Computed values

ZnSnSbBi (R3m)
functional: PBEsol
C13: 25.96 GPa
C33: 65.21 GPa
C44: 15.32 GPa
ν_VRH: 0.335
polycrystalline longitudinal elastic wave velocity vl: 3.089 km s⁻¹
transverse wave speed cT in a polycrystalline solid: 1.538 km s⁻¹

InV2 (I4/mmm)
functional: PBEsol
C13: 94.69 GPa
C33: 218.2 GPa
C44: 111.4 GPa
ν_VRH: 0.244
polycrystalline longitudinal elastic wave velocity vl: 5.897 km s⁻¹
transverse wave speed cT in a polycrystalline solid: 3.433 km s⁻¹

Ti5Cr3N8 (P4mm)
functional: PBEsol
C13: 128.3 GPa
C33: 599.6 GPa
C44: 138.3 GPa
maximum site-projected spin moment: 2.053 Bohr magnetons
ν_VRH: 0.242

AuCuCs2Cl2Br4 (I4/mmm)
functional: PBEsol
C13: 6.47 GPa
C33: 26.84 GPa
C44: 5.60 GPa
ν_VRH: 0.290
polycrystalline longitudinal elastic wave velocity vl: 2.302 km s⁻¹
transverse wave speed cT in a polycrystalline solid: 1.251 km s⁻¹

BiZnSrH (P3m1)
functional: PBEsol
C13: 21.40 GPa
C33: 55.69 GPa
C44: 30.53 GPa
ν_VRH: 0.223
polycrystalline longitudinal elastic wave velocity vl: 3.445 km s⁻¹
transverse wave speed cT in a polycrystalline solid: 2.057 km s⁻¹

Ga2CoIr2FeHf2 (P-4m2)
functional: PBEsol
C13: 182.1 GPa
C33: 274.7 GPa
C44: 102.2 GPa
maximum site-projected spin moment: 0.961 Bohr magnetons
ν_VRH: 0.342

Sc4Ba3O9 (R-3m)
functional: PBEsol
C13: 61.37 GPa
C33: 275.8 GPa
C44: 45.61 GPa
ν_VRH: 0.280

Ga4Ru5Mn (P4/mmm)
functional: PBEsol
C13: 179.2 GPa
C33: 341.0 GPa
C44: 134.8 GPa
maximum site-projected spin moment: 2.608 Bohr magnetons
ν_VRH: 0.295
polycrystalline longitudinal elastic wave velocity vl: 6.017 km s⁻¹

GaCo2Nb2Sb (I-42d)
functional: PBEsol
C13: 110.0 GPa
C33: 318.3 GPa
C44: 84.17 GPa
ν_VRH: 0.281
polycrystalline longitudinal elastic wave velocity vl: 5.971 km s⁻¹
transverse wave speed cT in a polycrystalline solid: 3.295 km s⁻¹

Mg2NaRbP2 (P4mm)
functional: PBEsol
C13: 15.76 GPa
C33: 24.07 GPa
C44: 10.00 GPa
ν_VRH: 0.239

InAl4PSb4 (I-4)
functional: PBEsol
C13: 43.07 GPa
C33: 84.45 GPa
C44: 37.98 GPa
ν_VRH: 0.278
empirically estimated Vickers hardness: 4.473 GPa
polycrystalline longitudinal elastic wave velocity vl: 4.679 km s⁻¹

Al4Pt2Ti (R-3m)
functional: PBEsol
C13: 94.43 GPa
C33: 243.2 GPa
C44: 63.04 GPa
maximum site-projected spin moment: 0.499 Bohr magnetons
ν_VRH: 0.308
polycrystalline longitudinal elastic wave velocity vl: 5.450 km s⁻¹

AcScTeO6 (P312)
functional: PBEsol
C13: 85.15 GPa
C33: 151.7 GPa
C44: 57.43 GPa
ν_VRH: 0.320
polycrystalline longitudinal elastic wave velocity vl: 5.559 km s⁻¹
transverse wave speed cT in a polycrystalline solid: 2.859 km s⁻¹

La6MoO12 (R-3)
functional: PBEsol
C13: 87.75 GPa
C33: 214.1 GPa
C44: 53.95 GPa
ν_VRH: 0.321

Sr2TeBr2 (R-3m)
functional: rVV10
C13: 13.61 GPa
C33: 23.45 GPa
C44: 9.48 GPa
ν_VRH: 0.285

CoRh4Ir5 (P4/mmm)
functional: PBEsol
C13: 230.8 GPa
C33: 526.8 GPa
C44: 248.2 GPa
maximum site-projected spin moment: 1.199 Bohr magnetons
ν_VRH: 0.244
polycrystalline longitudinal elastic wave velocity vl: 5.872 km s⁻¹

NiV (P4/nmm)
functional: PBEsol
C13: 168.5 GPa
C33: 337.3 GPa
C44: 118.2 GPa
ν_VRH: 0.364

MnSc2Ge2 (P4/mbm)
functional: PBEsol
remark: not the ground state
C13: 57.68 GPa
C33: 169.1 GPa
C44: 90.69 GPa
maximum site-projected spin moment: 2.585 Bohr magnetons
ν_VRH: 0.192
polycrystalline longitudinal elastic wave velocity vl: 5.898 km s⁻¹

AlCu2Ni (I-4m2)
functional: PBEsol
C13: 156.3 GPa
C33: 201.4 GPa
C44: 106.7 GPa
ν_VRH: 0.340
polycrystalline longitudinal elastic wave velocity vl: 5.734 km s⁻¹
transverse wave speed cT in a polycrystalline solid: 2.825 km s⁻¹

CoYSb2 (P4/nmm)
functional: PBEsol
C13: 50.61 GPa
C33: 125.9 GPa
C44: 43.05 GPa
maximum site-projected spin moment: 0.801 Bohr magnetons
ν_VRH: 0.274
polycrystalline longitudinal elastic wave velocity vl: 4.331 km s⁻¹

Al3Ga5Se7S (P3m1)
functional: rVV10
C13: 11.90 GPa
C33: 38.78 GPa
C44: 8.35 GPa
ν_VRH: 0.267

RuCrNb2 (P4/mmm)
functional: PBEsol
C13: 154.4 GPa
C33: 435.2 GPa
C44: 64.20 GPa
ν_VRH: 0.337
polycrystalline longitudinal elastic wave velocity vl: 6.204 km s⁻¹
transverse wave speed cT in a polycrystalline solid: 3.076 km s⁻¹

CuHf3 (P4/mmm)
functional: PBEsol
C13: 102.3 GPa
C33: 167.6 GPa
C44: 66.07 GPa
ν_VRH: 0.310
polycrystalline longitudinal elastic wave velocity vl: 3.855 km s⁻¹
transverse wave speed cT in a polycrystalline solid: 2.021 km s⁻¹

ScZrN2 (R-3m)
functional: PBEsol
C13: 133.1 GPa
C33: 446.8 GPa
C44: 182.9 GPa
ν_VRH: 0.207
polycrystalline longitudinal elastic wave velocity vl: 8.912 km s⁻¹
transverse wave speed cT in a polycrystalline solid: 5.419 km s⁻¹